Computed values

## B1 InN, Sb_In, 1 in 16
DFT-PBEsol results
unit-cell edge length a: 4.665 angstrom
average distance from the impurity site to the 6 nearest atoms: 2.337 angstrom
change in average atomic volume: 1.616 %

## B3 AlSb (110) surface, 8.8 Å film
PW91 results
CBM depth below vacuum: 3.86 eV
expt.: electron affinity 3.65 eV (single crystal, (110) face, photoelectric threshold minus gap)

## stannite Cu2CdSnS4 [I-42m], N_S, 1 in 16
r²SCAN+SOC results
remark: doubtful: it includes the strain energy of another functional's geometry
ΔE_sub: 2.57 eV

## Rb2ClF [P4/mmm]
PBE+D3 results
electron band mass: 0.47 m₀

## TiPdSi2 [P21/m], (010) surface, 5.3 Å film
PW91 results
electronic density of states near the Fermi level (within about 0.2 eV): 0.639 states/eV per atom

## SnGe4C [P3m1], (11-20) surface, 7.7 Å film
DFT (r2SCAN) results
electronic density of states near the Fermi level (within about 0.2 eV): 0.302 states/eV per atom

## Hf4Ni7Ge6 [Im-3m], Pd_Ni (6-fold site), 7.14% Pd
rev-vdW-DF2 results
electronic density of states near the Fermi level (within about 0.4 eV): 0.733 states/eV per atom

## HgZn3S4 (010) surface [Cm], 5.9 Å film
PBEsol+D3(BJ) results
remark: doubtful: it includes the strain energy of another functional's geometry
surface energy per unit area: 0.72 J m⁻²

## alpha-Zr (0001) surface [P63/mmc], 15.5 Å film
DFT-PBEsol results
electronic density of states near the Fermi level (within about 0.2 eV): 1.338 states/eV per atom

## Na2ClF (110) surface [P4/mmm], 5.3 Å film
DFT-PBE results
ionisation energy: 6.93 eV

## Ge3Sn [P3m1]
DFT-PBEsol results
electronic density of states near the Fermi level (within about 0.4 eV): 0.119 states/eV per atom

## Zn4SiGe3N8 [P1]
PET-MAD-S 1.6 (machine-learned potential) results
G_VRH: 107.7 GPa
Young's modulus (Voigt–Reuss–Hill average): 270.5 GPa
Γ-point frequency of the computational cell's topmost phonon branch: 833.7 cm^-1
mixing energy relative to ZnGeN2 and ZnSiN2 in the Pna21 structure: 4.713 meV/atom

## LaB5C [P4mm], (110) surface, 5.9 Å film
r²SCAN+SOC results
ionisation energy: 4.84 eV

## ZrTi2N2O [I4mm]
DFT (r2SCAN) results
electronic density of states near the Fermi level (within about 0.2 eV): 0.486 states/eV per atom

## chalcopyrite CuGaSe2 (110) surface, 11.9 Å film
SCAN results
remark: doubtful: it includes the strain energy of another functional's geometry
surface energy per unit area: 0.43 J m⁻²

## GeSi5N8 [Pm], C_N (site 7 of 8), 12.5% C
DFT-PBEsol results
unit-cell edge length a: 7.732 angstrom
b-axis length: 2.977 angstrom
unit-cell edge length c: 7.693 angstrom
average distance from the impurity site to the 3 nearest atoms: 1.815 angstrom
change in average atomic volume: 2.610 %

## In3Al3P3Sb2As [P31m]
DFT-PBE results
unit-cell edge length a: 7.283 angstrom
unit-cell edge length c: 7.020 angstrom
D_calc: 4.309 g cm⁻³
mean distance to the closest neighbouring atom: 2.555 angstrom
minimum interatomic distance: 2.501 angstrom

## W3Ge2Si4 [Fmm2], Ge_Si[0] (next to 5 Si and 5 W), 27-atom cell
DFT-PBE results
electronic density of states near the Fermi level (within about 0.4 eV): 0.180 states/eV per atom

## LiAg, film with its surfaces parallel to the (10-10) planes, about 8 Å thick
WC results
computed energy gap: 0.00 eV

## CdZnO2 [P3m1]
SevenNet-0 (machine-learned potential) results
elastic stiffness constant C44: 20.20 GPa
νH: 0.390
aggregate compressional wave velocity VP: 4.852 km/s
isotropic aggregate VS: 2.061 km/s
θD from elastic constants: 283.8 K

## AlAg [P4/mmm], Ag_Al[0] (next to 12 Al), 24-atom cell, Ag-rich
SevenNet-0 (machine-learned potential) results
defect formation enthalpy ΔHf: -0.07 eV

## WHfO4 [Pmn21]
DFT-PBE results
V/N: 12.2 A^3/atom

## Sb2Te3, 2D form
DFT-PBE results
unit-cell edge length a: 8.623 angstrom
z_max − z_min of the atomic positions: 7.407 angstrom

## PtS2 (001) surface [Pa-3], 8.7 Å film
DFT-PBE results
remark: doubtful: the cells may differ in a second way, such as a distortion that only some of them made, so their differences needn't come from the stated change
CBM depth below vacuum: 4.98 eV

## Ni3In2S2 [R-3m], N_i[0], 28-atom cell, from the pure elements
DFT-PBE results
defect formation enthalpy ΔHf: 2.75 eV

## MgCdZn2S4 [P3m1], (11-20) surface, 4.0 Å film
DFT-PBE results
surface energy per unit area: 0.31 J m⁻²

## 2H-SiC (10-10) surface [P63mc], 10.6 Å film, hydrogen-capped
DFT-PBEsol results
remark: doubtful: it includes the strain energy of another functional's geometry
surface formation energy with respect to the bulk and H2 molecules: 0.000 J m⁻²

## Sr2HfSnO6 [C2/m]
DFT (r2SCAN) results
unit-cell edge length a: 9.943 angstrom
b-axis length: 5.755 angstrom
unit-cell edge length c: 5.781 angstrom

## GeSi4C (010) surface [Cm], 5.4 Å film
DFT (LDA) results
electronic density of states near the Fermi level (within about 0.2 eV): 0.553 states/eV per atom

## SiO2 [I41/amd]
DFT-PBEsol results
unit-cell edge length a: 3.501 angstrom
unit-cell edge length c: 8.471 angstrom

## LiCrS2 [C2/m]
r²SCANh results
computed maximum bandgap in the neighbourhood of the Fermi energy: 2.138 eV
computed HOMO-LUMO gap: 2.138 eV
highest spin moment of any atom: 2.937 μ_B
expt.: LiCrS2 (P-3m1): ordered moment 2.26 μB (for Cr, powder neutron diffraction)

## BiSbTe3 [C2/m], 2D form, 1 layer
PBEsol+D3 results
CBM depth below vacuum: 4.25 eV